Computed values

Crystal, Symmetry, Functional, Energy of formation [eV per atom], measured
Li2Sr3FeN3, Pmmm, DFT-r2SCAN, -0.6, -
Re5Os2B4, R-3m, DFT-r2SCAN, 0.0, -
Ca2Fe2Mo3O9, Cm, r²SCAN+U, -2.2, -
LiBO2, P21/c, DFT-r2SCAN, -2.5, formation enthalpy -1032.2 kJ/mol (298.15 K)
KSb(BO3)2, R-3, DFT-r2SCAN, -2.2, -
CsFe2S3, Cmcm, DFT-r2SCAN, -1.0, -
Ti9O11, P1, r²SCAN+U, -2.8, -
Cs2Sn(OH)6, R-3, r²SCAN+rVV10, -1.5, -
KYMgCl6, P312, DFT-r2SCAN, -2.4, -
Cd2AsCl, P-4m2, DFT-r2SCAN, -0.6, -
Ba4Cu3ReO12, R-3m, DFT-r2SCAN, -2.0, -
MnIrGa, P63/mmc, DFT-r2SCAN, -0.4, -